Simulation summary

| formula | symmetry | system | method | remark | result |
|---|---|---|---|---|---|
| H2 adsorbed on Al/Ir-terminated IrAl(110) precovered with 8.8 Cl per nm² | - | 1.02 nm² cell | r²SCAN+rVV10//rev-vdW-DF2 | the same calculation in rev-vdW-DF2 missed its lab check on clean surfaces; it may split as it lands | ΔE_ads relative to the clean surface (positive = weaker adsorption) 0.00 eV |
| reaction Ru(chd)(CO)3* + O* → Ru(cyclo[CH2CHCHCHCHCH])(CO)3* + OH* on Ru(10-15) | - | chd: 1,3-cyclohexadiene | RPBE//rev-vdW-DF2 | the barrier may be far too high, as the path may not begin at the reactant's lowest pose | ΔE‡ from the separately adsorbed reactants 2.00 eV |
| HfO2 | P4_2/nmc, no. 137 | interstitial Mn atom | hybrid DFT (HSE06) | this charge state isn't settled | d_min(Mn–O), q = +7 1.80 Å; d_min(Mn–O), q = +6 1.81 Å; d_min(Mn–O), q = +4 1.84 Å; d_min(Mn–O), q = +3 1.85 Å; d_min(Mn–O), q = +2 2.08 Å; d_min(Mn–O), q = +1 2.16 Å |
| H2O* → OH* + H* on Ir(211) at an hfac precoverage of 1.6 nm⁻² | - | 1.82 nm² cell, hfac: hexafluoroacetylacetonate | rev-vdW-DF2 | - | O–H distance in the transition state, breaking bond 1.45 Å; ν_imag of the transition state (magnitude, slab frozen) 959 1/cm; net atomic Bader charges summed over the adsorbate in the transition state -0.14 e; zero-point energy correction to the forward activation energy -0.20 eV |
| interstitial F at the coincidence interface of tetragonal MoSi2(110) with N-terminated wurtzite AlN(000-1) | - | one solute atom per 0.71 nm², matched at 4:9 surface cells, rotated by 0.1°, AlN strained by -2.8% and -3.1% | DFT (r2SCAN) | not checked against measurements; an idealized interface, with no sites tried inside the AlN; a lower, rearranged form isn't counted; a lower, rearranged form on a fracture surface isn't counted; the conductor would break within itself first; the fracture surfaces are metastable; includes a transfer of charge that parted faces wouldn't have | free surface segregation energy, bulk MoSi2 interstitial site → AlN fracture surface (negative when surface-bound) -5.09 eV |
| bare (111)-oriented rhodium surface | - | surface Rh atom (bonded to 9 Rh, and to N and Hf of the adsorbate; 0.3 Å above the adsorbate-free surface's top heavy atom; one of 2 alike) beside intact adsorbed HfCp(NMe2)3, coverage = 1.01/nm2 | r²SCAN+rVV10 | partly dissociated, with a bond stretched by over 18% | length of the shortest rhodium–rhodium bond 2.63 Å; d_max(Rh–Rh) 2.84 Å; Rh–N bond length to the adsorbate 2.21 Å; Rh–Hf bond length to the adsorbate 2.74 Å |
| α-cristobalite SiO2(101) surface with 4.9 NH2 groups per nm² | - | etch step (*O)3SiF + H2O(g) → (*O)2SiF(OH) + *OH (H2O breaking the Si-O back bond), periodic slab with a lateral area of 1.63 nm² | r²SCAN+rVV10 | the surface is metastable, as it has a lower form | Si-O distance at the transition state (a bond that the reaction forms) 1.77 Å; O-H distance at the transition state (a bond that the reaction forms) 1.28 Å; oxygen–hydrogen separation in the transition state for the bond that breaks 1.15 Å; silicon–oxygen separation in the transition state for the bond that breaks 2.02 Å; lower-bound value of the transition structure's imaginary frequency 778 1/cm |
| zinc-blende SiGe | F-43m | Ag on Si's site, an ordered alloy, charge 0, spin 1/2, about Cs symmetry, nucleus: Si with 4 Ge at 2.38 to 2.40 Å, 4.67 Å from the atom with the most spin, mean of 2 alike | hybrid DFT (HSE06) | not the lowest state that a search found; not HSE06's ground state; may be spin-contaminated; sensitive to the k-mesh; rough, as it's sensitive to the k-mesh; the isotropic part lacks core polarization | ²⁹Si A-tensor principal component of least magnitude -7.15 MHz; ²⁹Si principal hyperfine coupling constant (intermediate in magnitude) -8.27 MHz; ²⁹Si principal hyperfine coupling constant of largest magnitude -19.6 MHz |